La2RuFeSi4 in Amm2
functional: PBEsol
bulk modulus: 121 GPa

Nb₆Mo₅Al in Immm
functional: PBEsol
bulk modulus: 216 GPa